Computed values

Q: What does HSE06 on r2SCAN+rVV10 geometries give for wurtzite-structure AlN containing 8.33 at.% zinc and 8.33 at.% zirconium relative to total cations ((0001) film at +3% biaxial strain, one quasi-random Al40Zn4Zr4N48 cell, uniform polarization reversal through the layered hexagonal structure) (remark: not checked against measurements)?
A: The polarization reversal barrier is 171.6 meV per formula unit.

Task: estimate the DFT (PBEsol) result for polar orthorhombic ZrO$_2$ (space group Pca2₁) ((011) film at -2% biaxial strain, uniform polarization reversal with the polar and spacer layers swapping roles) (remark: not checked against measurements).
Answer: polarization reversal barrier 34.0 meV per formula unit and P$_{sp}$ (half the switching charge along c) 58.4 μC cm⁻²

Q: What does HSE06 on r2SCAN+rVV10 geometries give for Pca2₁ Hf$_{0.5}$Zr$_{0.5}$O$_2$ with 3.12% Sr on cation sites, compensated by vacancies on 1.56% of O sites ((001) film at +2% biaxial strain, one quasi-random Zr16Hf15SrO63 cell, uniform polarization reversal through the tetragonal structure) (remark: not checked against measurements; the band's highest image may be no saddle; the tetragonal structure is no minimum here, so the path may pass by others)?
A: The polarization reversal barrier is 51.0 meV per formula unit.

Task: estimate the r2SCAN meta-GGA result for Pca2₁ Hf$_{0.75}$Zr$_{0.25}$O$_2$ with 3.12% Ca on cation sites, compensated by vacancies on 1.56% of O sites (stress-free, one quasi-random Hf23Zr8CaO63 cell, uniform polarization reversal with oxygen crossing the cation planes, through Pbcm) (remark: not checked against measurements).
Answer: polarization reversal barrier 167.7 meV per formula unit, E$_{reversed}$ − E$_{initial}$ (dopants fixed in place) -1.7 meV per formula unit and P$_{sp}$ (half the switching charge along c) 67.2 μC cm⁻²

Task: estimate the HSE06 on r2SCAN+rVV10 geometries result for polar orthorhombic (Pca21) ZrO2 with Sr on 6.25% of the cation sites and W on 6.25% of the cation sites (stress-free, one quasi-random Zr28Sr2W2O64 cell, uniform polarization reversal with oxygen crossing the cation planes, through Pbcm) (remark: not checked against measurements).
Answer: polarization reversal barrier 142.7 meV per formula unit

Task: estimate the HSE06 on r2SCAN+rVV10 geometries result for Pca2₁ HfO$_2$ with 6.25% Gd on cation sites, compensated by vacancies on 1.56% of O sites ((001) film at 0% biaxial strain, one quasi-random Hf30Gd2O63 cell, uniform polarization reversal through the tetragonal structure) (remark: not checked against measurements).
Answer: polarization reversal barrier 69.1 meV per formula unit

Task: estimate the DFT-LDA result for ZrO$_2$ (polar orthorhombic, No. 29) doped with Mg and Nb on 6.25% and 12.5% of the cation sites respectively (stress-free, one quasi-random Zr26Nb4Mg2O64 cell, uniform polarization reversal through the tetragonal structure) (remark: not checked against measurements).
Answer: polarization reversal barrier 33.1 meV per formula unit, E$_{reversed}$ − E$_{initial}$ (dopants fixed in place) -6.1 meV per formula unit and P$_{sp}$ (half the switching charge along c) 55.9 μC cm⁻²

Q: What does HSE06 on r2SCAN+rVV10 geometries give for Pca2₁ ZrO$_2$ with 6.25% La on cation sites, compensated by vacancies on 1.56% of O sites ((111) film at -3% biaxial strain, one quasi-random Zr30La2O63 cell, uniform polarization reversal with the polar and spacer layers swapping roles) (remark: not checked against measurements)?
A: The polarization reversal barrier is 38.7 meV per formula unit.

Q: What does DFT-LDA give for wurtzite ZnS with Ca on 4.17% of the cation sites (stress-free, one quasi-random Zn46Ca2S48 cell, uniform polarization reversal through the layered hexagonal structure) (remark: not checked against measurements)?
A: The polarization reversal barrier is 326.7 meV per formula unit, the E$_{reversed}$ − E$_{initial}$ (dopants fixed in place) is 0.0 meV per formula unit and the P$_{sp}$ (half the switching charge along c) is 64.8 μC cm⁻².

Q: What does DFT-LDA give for polar orthorhombic (Pca21) HfO2 with Sc on 6.25% of the cation sites and V on 6.25% of the cation sites (stress-free, one quasi-random Hf28Sc2V2O64 cell, uniform polarization reversal with oxygen crossing the cation planes, through Pbcm) (remark: not checked against measurements)?
A: The polarization reversal barrier is 128.7 meV per formula unit, the E$_{reversed}$ − E$_{initial}$ (dopants fixed in place) is 8.1 meV per formula unit and the P$_{sp}$ (half the switching charge along c) is 73.3 μC cm⁻².

Q: What does r2SCAN+rVV10 give for wurtzite-structure AlN containing 8.33 at.% beryllium and 8.33 at.% germanium relative to total cations (stress-free, one quasi-random Al40Be4Ge4N48 cell, lowest unconstrained path found for polarization reversal in 48 formula units) (remark: not checked against measurements)?
A: The polarization reversal barrier is 85.1 meV per formula unit.

Task: estimate the DFT-LDA result for Pca2₁ HfO$_2$ with 6.25% In on cation sites, compensated by vacancies on 1.56% of O sites ((111) film at -2% biaxial strain, one quasi-random Hf30In2O63 cell, uniform polarization reversal with the polar and spacer layers swapping roles) (remark: not checked against measurements).
Answer: polarization reversal barrier 50.1 meV per formula unit, E$_{reversed}$ − E$_{initial}$ (dopants fixed in place) 15.1 meV per formula unit and P$_{sp}$ (half the switching charge along c) 55.5 μC cm⁻²

Task: estimate the DFT-LDA result for the polar Pca2₁ phase of ZrO$_2$ with 6.25 cat.% Al and Cl on 3.12% of anion sites (stress-free, one quasi-random Zr30Al2O62Cl2 cell, lowest unconstrained path found for polarization reversal in 32 formula units) (remark: not checked against measurements).
Answer: polarization reversal barrier 46.2 meV per formula unit

Task: estimate the r2SCAN meta-GGA result for wz-ZnS with a cation-site Mg concentration of 16.7% (stress-free, one quasi-random Zn40Mg8S48 cell, uniform polarization reversal through the layered hexagonal structure) (remark: not checked against measurements).
Answer: polarization reversal barrier 302.2 meV per formula unit and E$_{reversed}$ − E$_{initial}$ (dopants fixed in place) 0.0 meV per formula unit

Task: estimate the HSE06 on r2SCAN+rVV10 geometries result for Hf$_{0.5}$Zr$_{0.5}$O$_2$ (polar orthorhombic, No. 29) doped with La and Ta on 6.25% and 6.25% of the cation sites respectively ((001) film at -2% biaxial strain, one quasi-random Hf14Zr14La2Ta2O64 cell, uniform polarization reversal through the tetragonal structure) (remark: not checked against measurements).
Answer: polarization reversal barrier 38.9 meV per formula unit

Task: estimate the r2SCAN+rVV10 result for wurtzite GaN with Sr on 12.5% of the cation sites and Zr on 12.5% of the cation sites (stress-free, one quasi-random Ga36Sr6Zr6N48 cell, lowest unconstrained path found for polarization reversal in 48 formula units) (remark: not checked against measurements).
Answer: polarization reversal barrier 68.3 meV per formula unit

Q: What does r2SCAN+rVV10 give for wurtzite AlN with 2.08% Ca on the cation sublattice and 2.08% O on the anion sublattice (stress-free, one quasi-random Al47CaN47O cell, uniform polarization reversal through the layered hexagonal structure) (remark: not checked against measurements)?
A: The polarization reversal barrier is 218.7 meV per formula unit, the E$_{reversed}$ − E$_{initial}$ (dopants fixed in place) is 0.0 meV per formula unit and the P$_{sp}$ (half the switching charge along c) is 132.0 μC cm⁻².

Task: estimate the DFT (PBEsol) result for ZnO (wurtzite), Al content 8.33% of cation sites, compensating cation vacancies 4.17% of cation sites (stress-free, one quasi-random Zn42Al4O48 cell, lowest unconstrained path found for polarization reversal in 48 formula units) (remark: not checked against measurements).
Answer: polarization reversal barrier 43.3 meV per formula unit

Task: estimate the DFT-LDA result for wurtzite-structure AlN containing 8.33 at.% zinc and 8.33 at.% hafnium relative to total cations ((0001) film at -1% biaxial strain, one quasi-random Al40Zn4Hf4N48 cell, uniform polarization reversal through the layered hexagonal structure) (remark: not checked against measurements).
Answer: polarization reversal barrier 404.9 meV per formula unit, E$_{reversed}$ − E$_{initial}$ (dopants fixed in place) 2.7 meV per formula unit and P$_{sp}$ (half the switching charge along c) 132.2 μC cm⁻²

Task: estimate the HSE06 on r2SCAN+rVV10 geometries result for wurtzite AlN with Ca on 16.7% of the cation sites and Hf on 16.7% of the cation sites ((0001) film at 0% biaxial strain, one quasi-random Al32Ca8Hf8N48 cell, uniform polarization reversal through the layered hexagonal structure) (remark: not checked against measurements).
Answer: polarization reversal barrier 316.1 meV per formula unit

Task: estimate the r2SCAN+rVV10 result for wurtzite-structure AlN containing 8.33 at.% strontium and 8.33 at.% silicon relative to total cations (stress-free, one quasi-random Al40Sr4Si4N48 cell, lowest unconstrained path found for polarization reversal in 48 formula units) (remark: not checked against measurements).
Answer: polarization reversal barrier 79.7 meV per formula unit

Q: What does HSE06 on r2SCAN+rVV10 geometries give for the polar Pca2₁ phase of Hf$_{0.5}$Zr$_{0.5}$O$_2$ with 6.25 cat.% Al and F on 3.12% of anion sites (stress-free, one quasi-random Hf15Zr15Al2O62F2 cell, uniform polarization reversal with oxygen crossing the cation planes, through Pbcm) (remark: not checked against measurements)?
A: The polarization reversal barrier is 170.0 meV per formula unit.

Q: What does HSE06 on r2SCAN+rVV10 geometries give for the polar Pca2₁ phase of ZrO$_2$ with 6.25 cat.% Sc and H on 3.12% of anion sites (stress-free, one quasi-random Zr30Sc2O62H2 cell, uniform polarization reversal with oxygen crossing the cation planes, through Pbcm) (remark: not checked against measurements)?
A: The polarization reversal barrier is 154.7 meV per formula unit.

Q: What does DFT (PBEsol) give for Pca2₁ Hf$_{0.25}$Zr$_{0.75}$O$_2$ with 6.25% Gd on cation sites, compensated by vacancies on 1.56% of O sites (stress-free, one quasi-random Zr23Hf7Gd2O63 cell, uniform polarization reversal with oxygen crossing the cation planes, through Pbcm) (remark: not checked against measurements)?
A: The polarization reversal barrier is 137.6 meV per formula unit, the E$_{reversed}$ − E$_{initial}$ (dopants fixed in place) is 3.0 meV per formula unit and the P$_{sp}$ (half the switching charge along c) is 65.9 μC cm⁻².

Task: estimate the r2SCAN meta-GGA result for wz-Al$_{0.75}$Sc$_{0.25}$N with O impurities on 6.25% of anion lattice sites, compensated by vacancies on 2.08% of cation lattice sites ((0001) film at +3% biaxial strain, one quasi-random Al35Sc12N45O3 cell, uniform polarization reversal through the layered hexagonal structure) (remark: not checked against measurements).
Answer: polarization reversal barrier 118.9 meV per formula unit and E$_{reversed}$ − E$_{initial}$ (dopants fixed in place) 8.8 meV per formula unit

Q: What does DFT-LDA give for wz-GaN with a cation-site In concentration of 16.7% ((0001) film at +1% biaxial strain, one quasi-random Ga40In8N48 cell, lowest unconstrained path found for polarization reversal in 48 formula units) (remark: not checked against measurements)?
A: The polarization reversal barrier is 113.3 meV per formula unit.

Task: estimate the DFT (PBEsol) result for ZrO$_2$ (polar orthorhombic, No. 29) doped with Ge and Ce on 3.12% and 3.12% of the cation sites respectively (stress-free, one quasi-random Zr30GeCeO64 cell, uniform polarization reversal through the tetragonal structure) (remark: not checked against measurements).
Answer: polarization reversal barrier 20.0 meV per formula unit, E$_{reversed}$ − E$_{initial}$ (dopants fixed in place) -4.3 meV per formula unit and P$_{sp}$ (half the switching charge along c) 48.3 μC cm⁻²

Task: estimate the HSE06 on r2SCAN+rVV10 geometries result for wurtzite-structure GaN containing 25 at.% zinc and 8.33 at.% molybdenum relative to total cations (stress-free, one quasi-random Ga32Zn12Mo4N48 cell, lowest unconstrained path found for polarization reversal in 48 formula units) (remark: not checked against measurements; an electronic state is unsure; a structure has almost no gap, so the k-mesh may be too coarse).
Answer: polarization reversal barrier 87.7 meV per formula unit

Q: What does HSE06 on r2SCAN+rVV10 geometries give for wurtzite-structure GaN containing 16.7 at.% calcium and 16.7 at.% hafnium relative to total cations ((0001) film at +2% biaxial strain, one quasi-random Ga32Ca8Hf8N48 cell, lowest unconstrained path found for polarization reversal in 48 formula units) (remark: not checked against measurements)?
A: The polarization reversal barrier is 58.3 meV per formula unit.

Task: estimate the DFT (PBEsol) result for polar orthorhombic (Pca21) ZrO2 with Be on 3.12% of the cation sites and compensating vacancies on 1.56% of the O sites ((111) film at 0% biaxial strain, one quasi-random Zr31BeO63 cell, lowest unconstrained path found for polarization reversal in 32 formula units) (remark: not checked against measurements).
Answer: polarization reversal barrier 19.0 meV per formula unit

Q: What does r2SCAN meta-GGA give for wurtzite AlN with Mg on 6.25% of the cation sites and compensating vacancies on 2.08% of the N sites (stress-free, one quasi-random Al45Mg3N47 cell, uniform polarization reversal through the layered hexagonal structure) (remark: not checked against measurements)?
A: The polarization reversal barrier is 176.8 meV per formula unit and the E$_{reversed}$ − E$_{initial}$ (dopants fixed in place) is 2.7 meV per formula unit.

Q: What does r2SCAN meta-GGA give for polar orthorhombic (Pca21) HfO2 with Mg on 3.12% of the cation sites, compensating vacancies on 1.56% of the O sites and uncompensated vacancies on 1.56% of the O sites (stress-free, one quasi-random Hf31MgO62 cell, uniform polarization reversal through the tetragonal structure) (remark: not checked against measurements)?
A: The polarization reversal barrier is 73.3 meV per formula unit, the E$_{reversed}$ − E$_{initial}$ (dopants fixed in place) is 18.7 meV per formula unit and the P$_{sp}$ (half the switching charge along c) is 48.4 μC cm⁻².